We ran r2SCAN meta-GGA on ordered Hf0.5Zr0.5Nb7 (space group Cmmm, orthorhombic) and found that its formation energy is 0.04 eV/atom.
When the La-Ag-Al-Sn compound La2Ag3Al4Sn (space group P-4m2, tetragonal) is calculated with r2SCAN meta-GGA, the formation energy is -0.43 eV/atom.
We ran r2SCAN meta-GGA on lanthanum zinc silicide (LaZn2Si2) (space group P4/nmm, tetragonal) and found that its formation energy is -0.44 eV/atom.
When potassium iron plutonium oxide (K2FePuO6) (space group Fm-3m, cubic) is calculated with r²SCAN+U, the formation energy is -2.23 eV/atom.